DFT results

Task: estimate the GGA-PBEsol result for t-phase ZrO2 (P42/nmc) with 6.25 cation % La filled layer by layer into adjacent cation planes stacked along [010] of the polar phase and compensating vacancies at 1.56% of the O positions (unstrained Zr30La2O63 supercell) (remark: not checked against measurements).
Answer: shortest axis of the pseudocubic unit cell 5.112 Å, intermediate pseudocubic lattice constant 5.116 Å and largest pseudocubic lattice parameter 5.180 Å

Q: What does r2SCAN+rVV10 give for Si-substituted Pbca Hf0.5Zr0.5O2 (antipolar orthorhombic), Si/(all cations) = 6.25% (lattice-matched to the polar phase's (001) plane under 0% biaxial strain, own minimum-energy orientation, cation disorder from a single Hf15Zr15Si2O64 SQS) (remark: not checked against measurements)?
A: The shortest axis of the pseudocubic unit cell is 5.023 Å, the intermediate pseudocubic lattice constant is 5.045 Å and the largest pseudocubic lattice parameter is 5.294 Å.

Task: estimate the GGA-PBEsol result for antipolar orthorhombic Pbca Hf0.5Zr0.5O2 with cation fractions of 12.5% gadolinium and 12.5% tantalum (stress-free, Hf12Zr12Gd4Ta4O64 SQS supercell, one configuration) (remark: not checked against measurements).
Answer: shortest axis of the pseudocubic unit cell 5.035 Å, intermediate pseudocubic lattice constant 5.090 Å and largest pseudocubic lattice parameter 5.248 Å

Q: What does r2SCAN+rVV10 give for P21/c ZrO2 co-doped with 12.5% La on the cation sublattice and 6.25% F on the anion sublattice (stress-free, Zr28La4O60F4 SQS supercell, one configuration) (remark: not checked against measurements)?
A: The shortest axis of the pseudocubic unit cell is 5.246 Å, the intermediate pseudocubic lattice constant is 5.247 Å and the largest pseudocubic lattice parameter is 5.405 Å.

Task: estimate the r2SCAN+rVV10 result for Sr-doped monoclinic Hf0.5Zr0.5O2 (P21/c) with Sr on 3.12% of cation sites and charge-compensating vacancies on 1.56% of O sites (lattice-matched to the polar phase's (111) plane under +2% biaxial strain, own minimum-energy orientation, cation disorder from a single Zr16Hf15SrO63 SQS) (remark: not checked against measurements).
Answer: shortest axis of the pseudocubic unit cell 4.966 Å, intermediate pseudocubic lattice constant 5.133 Å and largest pseudocubic lattice parameter 5.329 Å

Task: estimate the r2SCAN+rVV10 result for antipolar HfO2, orthorhombic, SG 61 (Pbca) (epitaxially strained to the (101) plane of the polar phase at -3% biaxial strain, in its own lowest-energy orientation) (remark: not checked against measurements).
Answer: shortest axis of the pseudocubic unit cell 4.868 Å, intermediate pseudocubic lattice constant 5.030 Å and largest pseudocubic lattice parameter 5.212 Å

Q: What does r²SCAN give for Ga-substituted polar orthorhombic Hf0.5Zr0.5O2 with Ga on 6.25% of cation sites and 1.56% of the O sites vacant to compensate it (lattice-matched to the polar phase's (111) plane under -1% biaxial strain, own minimum-energy orientation, cation disorder from a single Hf15Zr15Ga2O63 SQS) (remark: not checked against measurements)?
A: The shortest axis of the pseudocubic unit cell is 5.027 Å, the intermediate pseudocubic lattice constant is 5.055 Å and the largest pseudocubic lattice parameter is 5.242 Å.

Q: What does GGA-PBEsol give for antipolar orthorhombic Pbca HfO2 with cation fractions of 6.25% gadolinium and 6.25% niobium (stress-free, Hf28Gd2Nb2O64 SQS supercell, one configuration) (remark: not checked against measurements)?
A: The shortest axis of the pseudocubic unit cell is 5.008 Å, the intermediate pseudocubic lattice constant is 5.062 Å and the largest pseudocubic lattice parameter is 5.227 Å.

Task: estimate the r²SCAN result for t-Hf0.5Zr0.5O2:Ca (P42/nmc) with 3.12% Ca on the cation sublattice and 1.56% charge-compensating V_O on the O sublattice (lattice-matched to the polar phase's (001) plane under 0% biaxial strain, own minimum-energy orientation, cation disorder from a single Zr16Hf15CaO63 SQS) (remark: not checked against measurements).
Answer: shortest axis of the pseudocubic unit cell 5.056 Å, intermediate pseudocubic lattice constant 5.086 Å and largest pseudocubic lattice parameter 5.269 Å

Task: estimate the r2SCAN+rVV10 result for Si/Sn co-doped tetragonal ZrO2 (P42/nmc) with 6.25% Si and 6.25% Sn on the cation sites (stress-free, Zr28Si2Sn2O64 SQS supercell, one configuration) (remark: not checked against measurements; the tetragonal cell is distorted, and is tetragonal only on average).
Answer: shortest axis of the pseudocubic unit cell 5.054 Å, intermediate pseudocubic lattice constant 5.064 Å and largest pseudocubic lattice parameter 5.253 Å

Q: What does GGA-PBEsol give for the P21/c monoclinic phase of Hf0.5Zr0.5O2 with Ge dopants occupying 6.25% of cation sites (lattice-matched to the polar phase's (111) plane under +3% biaxial strain, own minimum-energy orientation, cation disorder from a single Hf15Zr15Ge2O64 SQS) (remark: not checked against measurements)?
A: The shortest axis of the pseudocubic unit cell is 4.966 Å, the intermediate pseudocubic lattice constant is 5.164 Å and the largest pseudocubic lattice parameter is 5.302 Å.

Task: estimate the GGA-PBEsol result for Y/W co-doped tetragonal ZrO2 (P42/nmc) with 12.5% Y and 6.25% W on the cation sites (stress-free, Zr26Y4W2O64 SQS supercell, one configuration) (remark: not checked against measurements; the tetragonal cell is distorted, and is tetragonal only on average).
Answer: shortest axis of the pseudocubic unit cell 5.096 Å, intermediate pseudocubic lattice constant 5.121 Å and largest pseudocubic lattice parameter 5.205 Å